{"compound": "Th diffusion in bulk Ir", "method": "RPBE", "remark": "the same calculation in r2SCAN missed its lab check", "Em(Th_Ir–V_Ir) [eV]": 2.35}